Si(100)-(2×1), with one H on each dimer atom, carrying the product of Mo(cht)(CO)3 → Mo(cht)(CO)2* + CO, reaction Mo(cht)(CO)2* + H2 → MoH(CO)2(cht·H)* (and then MoC9H10O2 leaves to the gas), surface cell area 1.18 nm², p = 10 Pa | transition-state theory on rev-vdW-DF2//r2SCAN+rVV10 (remark: not checked against measurements; an upper limit; with estimated vibrations) | log10 of net reaction events per site per second at 150 °C, disregarding competing reactions: -9.9 | log10 of net reaction events per site per second at 250 °C, disregarding competing reactions: -7.3 | log10 of net reaction events per site per second at 350 °C, disregarding competing reactions: -5.5 | log10 of net reaction events per site per second at 450 °C, disregarding competing reactions: -4.2
clean (110) surface of tungsten, reaction C2H5S* → C2H4 + SH* at a full inhibitor layer of diethyl disulfide (bound by Et2S2 → 2 C2H5S*; 2.7 per nm²), in-plane cell area 1.48 nm² | transition-state theory on rev-vdW-DF2//r2SCAN+rVV10 (remark: r2SCAN+rVV10 missed its lab check on layers' densities and losses; the loss may only thin the layer; the product isn't quite the equation's; with estimated vibrations) | log10 of net reaction events per site per second at 150 °C, disregarding competing reactions: -10.8 | log10 of net reaction events per site per second at 250 °C, disregarding competing reactions: -6.3 | log10 of net reaction events per site per second at 350 °C, disregarding competing reactions: -3.2 | log10 of net reaction events per site per second at 450 °C, disregarding competing reactions: -1.0
clean (111) surface of copper, reaction C2H2N3* + H2O → triazole + OH* at a full inhibitor layer of 1,2,4-triazole (bound by triazole → C2H2N3* + ½ H2; 5.4 per nm²), surface cell area 1.48 nm², p = 10 Pa | transition-state theory on optB88-vdW//r2SCAN+rVV10 (remark: r2SCAN+rVV10 missed its lab check on layers' densities and losses; an upper limit; from a constrained structure, not a true saddle; includes a rearrangement of the surface; other bonds change too; the loss may only thin the layer; with estimated vibrations) | log10 of net reaction events per site per second at 150 °C, disregarding competing reactions: 0.3 | log10 of net reaction events per site per second at 250 °C, disregarding competing reactions: 1.4 | log10 of net reaction events per site per second at 350 °C, disregarding competing reactions: 2.0 | log10 of net reaction events per site per second at 450 °C, disregarding competing reactions: 2.3
OH-terminated amorphous Al$_{2}$O$_{3}$ (7.2 OH nm⁻²), reaction O-H* + MoO2Cl2 → O-MoO2Cl* + HCl at a full inhibitor layer of (dimethylamino)dimethyl(octyl)silane (bound by SiMe2(nOct)(NMe2) + H* → SiC10H23* + C2H7N; 2.7 per nm²), less one molecule per cell,, surface cell area 1.11 nm², p = 10 Pa | transition-state theory on ωB97M-V//r2SCAN+rVV10 (remark: not checked against measurements; from a constrained structure, not a true saddle; one patch of a glass that a learned potential made; the separated products may be too high; the slab has a lower form; the top may be a constrained point on the way into the layer; with estimated vibrations) | log10 of net reaction events per site per second at 250 °C, disregarding competing reactions: 1.8 | log10 of net reaction events per site per second at 400 °C, disregarding competing reactions: 1.3 | log10 of net reaction events per site per second at 550 °C, disregarding competing reactions: 1.1
native-oxide model for ruthenium consisting of a disordered RuO$_{2}$ layer on Ru(0001) with 3.8 OH per square nanometre, reaction O-H* + Ru(EtCp)2 → O-Ru(EtCp)* + EtCpH (Ru(EtCp)2 = bis(ethylcyclopentadienyl)ruthenium) at a full inhibitor layer of acetylacetone (enol) (bound by Hacac + OH* → C5H7O2* + H2O; 2.5 per nm²), less one molecule per cell,, surface cell area 1.57 nm², p = 10 Pa | transition-state theory on rev-vdW-DF2//r2SCAN+rVV10 (remark: not checked against measurements; from a constrained structure, not a true saddle; its electronic state is in doubt; one patch of a glass that a learned potential made; with estimated vibrations) | log10 of net reaction events per site per second at 150 °C, disregarding competing reactions: -16.1 | log10 of net reaction events per site per second at 250 °C, disregarding competing reactions: -13.4 | log10 of net reaction events per site per second at 350 °C, disregarding competing reactions: -11.5
hydroxylated rutile SnO$_{2}$(110), with 4.7 terminal OH and 4.7 bridging OH per nm², reaction O-H* + Ru(EtCp)2 → O-Ru(EtCp)* + EtCpH (Ru(EtCp)2 = bis(ethylcyclopentadienyl)ruthenium) at a full inhibitor layer of (dimethylamino)trimethylsilane (bound by SiMe3(NMe2) + H* → SiC3H9* + C2H7N; 2.3 per nm²), less one molecule per cell,, surface cell area 1.29 nm², p = 10 Pa | transition-state theory on HSE06-D3(BJ)//r2SCAN+rVV10 (remark: not checked against measurements; from a constrained structure, not a true saddle; sensitive to the slab's thickness; the product can fall back, so it assumes a further step that takes 1 s; with estimated vibrations) | log10 of net reaction events per site per second at 150 °C, disregarding competing reactions: -21.4 | log10 of net reaction events per site per second at 250 °C, disregarding competing reactions: -16.8 | log10 of net reaction events per site per second at 350 °C, disregarding competing reactions: -13.6
hydroxylated (0001) face of hexagonal La$_{2}$O$_{3}$ at an areal OH density of 10.0 nm⁻², reaction O-H* + MoCl5 → O-MoCl4* + HCl at a full inhibitor layer of aniline (bound by aniline + OH* → C6H6N* + H2O; 3.3 per nm²), less one molecule per cell,, surface cell area 1.20 nm², p = 10 Pa | transition-state theory on optB88-vdW//r2SCAN+rVV10 (remark: not checked against measurements; from a constrained structure, not a true saddle; other bonds change too; the adsorbed precursor is ionized, so this holds only at about one per cell; the slab has a lower form; the surface has many forms, and lower ones may exist; the true top may be higher; with estimated vibrations) | log10 of net reaction events per site per second at 250 °C, disregarding competing reactions: 4.1 | log10 of net reaction events per site per second at 400 °C, disregarding competing reactions: 4.1 | log10 of net reaction events per site per second at 550 °C, disregarding competing reactions: 4.0
clean (100)-oriented TiN surface, reaction [C2H5S]* + MoCl5 → Cl* + [C2H5S]MoCl4* at a full inhibitor layer of diethyl disulfide (bound by Et2S2 → 2 C2H5S*; 2.8 per nm²), surface cell area 1.78 nm², p = 10 Pa | transition-state theory on rev-vdW-DF2//r2SCAN+rVV10 (remark: not checked against measurements; from a constrained structure, not a true saddle; its electronic state is in doubt; the adsorbed precursor is ionized, so this holds only at about one per cell; the product can fall back, so it assumes a further step that takes 1 s; the top may be a constrained point on the way into the layer; with estimated vibrations) | log10 of net reaction events per site per second at 250 °C, disregarding competing reactions: -8.6 | log10 of net reaction events per site per second at 400 °C, disregarding competing reactions: -10.1 | log10 of net reaction events per site per second at 550 °C, disregarding competing reactions: -10.9
OH-terminated amorphous HfO$_{2}$ (6.7 OH nm⁻²), reaction Hf(NEtMe)4 → HfC12H32N4(H)* (in which the surface's O-H bond parts, with what it took from the surface in brackets; Hf(NEtMe)4 = tetrakis(ethylmethylamido)hafnium) at a full inhibitor layer of acetylacetone (enol) (bound by Hacac + OH* → C5H7O2* + H2O; 3.3 per nm²), less one molecule per cell,, surface cell area 1.19 nm², p = 10 Pa | transition-state theory on rev-vdW-DF2//r2SCAN+rVV10 (remark: not checked against measurements; a product has no bond to the surface, and might desorb; crowded by its periodic images; one patch of a glass that a learned potential made; the product can fall back, so it assumes a further step that takes 1 s; with estimated vibrations) | log10 of net reaction events per site per second at 150 °C, disregarding competing reactions: -23.4 | log10 of net reaction events per site per second at 250 °C, disregarding competing reactions: -22.5 | log10 of net reaction events per site per second at 350 °C, disregarding competing reactions: -21.8
clean (0001) surface of ruthenium, reaction [C8H18O3P]H* + Ru(EtCp)2 → [C8H18O3P]Ru(EtCp)* + EtCpH (Ru(EtCp)2 = bis(ethylcyclopentadienyl)ruthenium) at a full inhibitor layer of octylphosphonic acid (bound by OctPO3H2 → PC8H18O3* + ½ H2; 5.7 per nm²), surface cell area 1.57 nm², p = 10 Pa | transition-state theory on rev-vdW-DF2//r2SCAN+rVV10 (remark: not checked against measurements; a lower path may exist; an inhibitor lifts off the surface, over an unknown barrier; from a constrained structure, not a true saddle; the final products' energy is unknown; with estimated vibrations) | log10 of net reaction events per site per second at 150 °C, disregarding competing reactions: -138.1 | log10 of net reaction events per site per second at 250 °C, disregarding competing reactions: -112.1 | log10 of net reaction events per site per second at 350 °C, disregarding competing reactions: -94.3
α-cristobalite SiO2(101) with 4.9 OCH3 per nm², reaction Ru(tmm)(CO)3 → Ru(tmm)(CO)2* + CO (Ru(tmm)(CO)3 = tricarbonyl(trimethylenemethane)ruthenium), 1.63 nm² cell, gas at 10 Pa | transition-state theory on rev-vdW-DF2//r2SCAN+rVV10 (remark: this method missed its lab check on sticking probabilities) | log10 of net reaction events per site per second at 150 °C, disregarding competing reactions: -18.3 | log10 of net reaction events per site per second at 250 °C, disregarding competing reactions: -14.9 | log10 of net reaction events per site per second at 350 °C, disregarding competing reactions: -12.5 | log10 of net reaction events per site per second at 450 °C, disregarding competing reactions: -10.7
OH-terminated amorphous Ta$_{2}$O$_{5}$ (4.7 OH nm⁻²), reaction O-H* + Ru(cymene)(chd) → O-Ru(cymene)(chd·H)* (Ru(cymene)(chd) = (1,3-cyclohexadiene)(p-cymene)ruthenium), surface cell area 1.27 nm², p = 10 Pa | transition-state theory on optB88-vdW//r2SCAN+rVV10 (remark: r2SCAN+rVV10 missed its lab check on sticking probabilities; a lower path may exist; one patch of a glass that a learned potential made; other bonds change too; the product can fall back, so it assumes a further step that takes 1 s; the slab has a lower form) | log10 of net reaction events per site per second at 150 °C, disregarding competing reactions: -5.1 | log10 of net reaction events per site per second at 250 °C, disregarding competing reactions: -5.0 | log10 of net reaction events per site per second at 350 °C, disregarding competing reactions: -6.8 | log10 of net reaction events per site per second at 450 °C, disregarding competing reactions: -8.2
model native oxide of Mo: a-MoO$_{3}$, 4.1 OH nm⁻², reaction MoCl5 → MoCl4* + Cl* at a full inhibitor layer of (dimethylamino)trimethylsilane (bound by SiMe3(NMe2) + H* → SiC3H9* + C2H7N; 2.7 per nm²), surface cell area 1.46 nm², p = 10 Pa | transition-state theory on HSE06-D3(BJ)//r2SCAN+rVV10 (remark: not checked against measurements; a product has no bond to the surface, and might desorb; an electron may have moved between the precursor and the surface; from a constrained structure, not a true saddle; its electronic state is in doubt; may be too low, as electrons probably enter the slab's coarsely sampled conduction band; one patch of a glass that a learned potential made; the product can fall back, so it assumes a further step that takes 1 s; with estimated vibrations) | log10 of net reaction events per site per second at 250 °C, disregarding competing reactions: -8.5 | log10 of net reaction events per site per second at 400 °C, disregarding competing reactions: -9.7 | log10 of net reaction events per site per second at 550 °C, disregarding competing reactions: -10.3
unpassivated (010)-oriented NiSi (Pnma axes, with b the smallest lattice constant), reaction Mo(CO)6 → Mo(CO)5* + CO*, surface cell area 1.13 nm², p = 10 Pa | transition-state theory on r2SCAN+rVV10 (remark: this method missed its lab check on sticking probabilities; a lower path may exist; the product can fall back, so it assumes a further step that takes 1 s; the slab has a lower form) | log10 of net reaction events per site per second at 150 °C, disregarding competing reactions: 0.2 | log10 of net reaction events per site per second at 250 °C, disregarding competing reactions: 1.7 | log10 of net reaction events per site per second at 350 °C, disregarding competing reactions: 1.3 | log10 of net reaction events per site per second at 450 °C, disregarding competing reactions: 0.6
wurtzite CoO(0001) with 5.7 bridging OH per nm² (a model of native cobalt oxide), reaction O-[C6H11]* + HfCl4 → O-HfCl3* + [C6H11]Cl at a full inhibitor layer of 3-hexyne (bound by hexyne + H* → C6H11*; 2.8 per nm²), surface cell area 1.40 nm², p = 10 Pa | transition-state theory on optB88-vdW//r2SCAN+rVV10 (remark: not checked against measurements; from a constrained structure, not a true saddle; the final products' energy is unknown; this method nearly closes the oxide's gap; with estimated vibrations) | log10 of net reaction events per site per second at 150 °C, disregarding competing reactions: -30.8 | log10 of net reaction events per site per second at 250 °C, disregarding competing reactions: -25.1 | log10 of net reaction events per site per second at 350 °C, disregarding competing reactions: -21.2
β-Si3N4(0001) with 6.0 OH and 6.0 NH per nm², carrying the product of O-H* + MoCp2H2 → O-MoH(C5H5)2* + H2, reaction MoH(C5H5)2* + H2 → MoH2(C5H5)2* + H* (with that H on an atom that held the fragment, and then MoC10H12 leaves to the gas), surface cell area 1.50 nm², p = 10 Pa | transition-state theory on r2SCAN+rVV10 (remark: not checked against measurements; an upper limit; the slab has a lower form) | log10 of net reaction events per site per second at 150 °C, disregarding competing reactions: -13.8 | log10 of net reaction events per site per second at 250 °C, disregarding competing reactions: -10.6 | log10 of net reaction events per site per second at 350 °C, disregarding competing reactions: -8.4 | log10 of net reaction events per site per second at 450 °C, disregarding competing reactions: -6.8